Nb11Ta (Immm, no. 71) by r2SCAN meta-GGA => a-axis lattice constant 4.661 Å, b-axis lattice constant 9.385 Å, cell length c 9.870 Å, ρ 9.253 g/cc, nearest-neighbor distance averaged over all atoms 2.848 Å, smallest first-neighbour distance of niobium 2.843 Å
CoMgLi2N2 (R3m, no. 160) by HSE06 hybrid DFT (remark: not the ground state; doubtful) => calculated E_gap 1.04 eV
Ni3CoSe4 (P-43m, no. 215) by mBEEF => N(E) within ~0.2 eV of EF 0.623 states/eV per atom, spin polarization near the Fermi level 45.41 %, maximum local spin moment 1.495 Bohr magnetons
MgCuSTe (P4/mmm), at 4.5 GPa by r2SCAN meta-GGA => dilatation ΔV/V -5.558 %
TaGaPb4O8 (Cmmm, no. 65), pressure: 2 GPa by r2SCAN meta-GGA => conduction-band effective mass 0.36 m0
C4H16Cl6N2Pt (Immm, no. 71) by rVV10 (remark: doubtful) => conduction-band effective mass 1.52 m0
ordered Ta1.5Nb0.5WCo (Pmm2, no. 25) by r2SCAN meta-GGA (remark: doubtful: a missing or small moment may come from starting with too little spin, or none) => average volume per atom 15.5 Å^3/atom
Sc2AgLi (Cmcm), on the lattice of Sc2AgZn by OFR2 => N(E) within ~0.2 eV of EF 0.971 states/eV per atom
GaHgMn4C2 (P-6m2, no. 187), magnetic ordering: ferromagnetic by r2SCAN meta-GGA (remark: doubtful) => ΔEf -0.11 eV atom⁻¹
Au9MnTa2 (P4/mmm, no. 123) by PET-OMat-S (machine-learned potential) => average volume per atom 17.9 Å^3/atom
SnTi2N (P6_3/mmc, no. 194) by PET-MAD-S 1.6 (machine-learned potential) => average volume per atom 14.4 Å^3/atom
Mo8Ni2Ta (C2/m, no. 12) by SevenNet-l3i5 (machine-learned potential) => average volume per atom 15.4 Å^3/atom
ordered SrNiGe0.5Si0.5 (P4mm, no. 99) by HSE06 hybrid DFT (remark: doubtful: it includes the strain energy of another functional's geometry) => ΔEf -0.46 eV atom⁻¹
C6H17BiN2O5 (P-1, no. 2) by ωB97X => calculated E_gap 7.66 eV
C3H6O (P2_1/c, no. 14), pressure: 3 GPa by DFT-LDA => hole effective mass mh* harmonically averaged over directions 3.864 m0
InScSe2O8 (P-3m1, no. 164) by mTASK (remark: doubtful) => hole effective mass mh* harmonically averaged over directions 4.643 m0
Ga7PAs6 (R3m, no. 160) by r2SCAN+rVV10 => hole effective mass mh* harmonically averaged over directions 0.142 m0
HfZrGe2O8 (Pm) by MS2 => hole effective mass mh* harmonically averaged over directions 2.289 m0
InCu2Ca (R-3m, no. 166) by DFT (PBEsol) => ΔEf -0.16 eV atom⁻¹
ordered Sn0.75Ge0.25Te (P2/c, no. 13), +3% axial strain in the [001] direction by r2SCAN meta-GGA => calculated E_gap 0.00 eV
Co3V (P6_3/mmc, no. 194), +1.5% isotropic strain within the (0001) plane by HISS => N(E) within ~0.4 eV of EF 0.280 states/eV per atom
Pt2Ti2MoWS12 (C2) by rev-vdW-DF2 => calculated E_gap 0.00 eV
NbSiC2 (R3m, no. 160) by DFT (PBEsol) => N(E) within ~0.2 eV of EF 0.466 states/eV per atom, average electron speed at the Fermi level 3.324 10⁵ m/s
InNiY (P-62m, no. 189), +1% isotropic strain within the (10-10) plane by r2SCAN meta-GGA (remark: doubtful) => E_strained − E_unstrained 1.421 meV atom⁻¹